Computed values

Formula & System & Method & Remark & Most stable defect charge state with the Fermi energy at the amorphous Si3N4 valence-band edge [e] & Charge state of lowest formation energy at the conduction band minimum of amorphous Si3N4 [e] \\
\hline
N dangling bond (backed by two Si) near the interface of SiO2 on Si3N4 (model 2) & distance from interface 2 into the amorphous Si3N4: 2.9 Å & HISS & one site in one model; shallow levels aren't counted & 0.00 & -1 \\